DFT results

Formula & Case & Theory & Remark & Result \\
\hline
Ruddlesden-Popper Sr5Ti4O13 with 1 Sn for Ti in 2 formula units & stress-free, space group P1, the ideal Ruddlesden-Popper cell's axes a ≤ b & PBEsol & not checked against measurements & lattice parameter a 3.898 Å; unit-cell dimension b 3.898 Å; c-axis length 36.061 Å; cell volume divided by the number of formula units 273.99 Å³; average cation–anion–cation bond angle between linked octahedra 172.9 degrees \\
(Mg, Ti) co-doped layered hexagonal AlN with 8.33% Mg and 8.33% Ti on the cation sites, layers held flat & in-plane lattice fixed to that of wurtzite (0001) at +3% biaxial strain, one Al40Mg4Ti4N48 special quasirandom structure & r2SCAN & not checked against measurements & lattice parameter a 3.245 Å; unit-cell parameter c 4.276 Å \\
rocksalt-structured ZnO with substitutional Hf (4.17% of cation sites) and charge-compensating cation vacancies (4.17% of cation sites) & no applied stress, one SQS realization with cell contents Zn44Hf2O48 & PBEsol & not checked against measurements & lattice parameter a 4.272 Å \\
H-doped perovskite BaZrO3 (2 interstitial H, 1 Ba-site vacancy in 8 formula units) & lowest-energy ordering among those sampled, stress-free, SG Pmm2, pseudocubic lattice parameters ordered a ≤ b ≤ c & LDA & not checked against measurements & lattice parameter a 4.119 Å; unit-cell dimension b 4.143 Å; c-axis length 4.169 Å; cell volume divided by the number of formula units 71.14 Å³; average cation–anion–cation bond angle between linked octahedra 166.7 degrees \\
Zn/Sn co-doped rocksalt GaN with 25% Zn and 25% Sn on the cation sites & no applied stress, one SQS realization with cell contents Ga24Zn12Sn12N48 & r2SCAN & not checked against measurements & lattice parameter a 4.451 Å \\
(Mg, Si) co-doped layered hexagonal AlN with 16.7% Mg and 16.7% Si on the cation sites, layers held flat & in-plane lattice fixed to that of wurtzite (0001) at -3% biaxial strain, one Al32Mg8Si8N48 special quasirandom structure & LDA & not checked against measurements & lattice parameter a 3.007 Å; unit-cell parameter c 4.752 Å \\
polar o-Hf0.75Zr0.25O2 with 6.25% of the cations replaced by Ca and 3.12% of the O sites left vacant as compensation & no applied stress, one SQS realization with cell contents Hf23Zr7Ca2O62 & r2SCAN+rVV10 & not checked against measurements & lattice parameter a 5.249 Å; cell length b 5.033 Å; unit-cell parameter c 5.093 Å \\
(Mg, Si) co-doped layered hexagonal Al0.75Sc0.25N with 8.33% Mg and 8.33% Si on the cation sites, layers held flat & no applied stress, one SQS realization with cell contents Al28Sc12Si4Mg4N48 & r2SCAN+rVV10 & not checked against measurements & lattice parameter a 3.400 Å; unit-cell parameter c 4.252 Å \\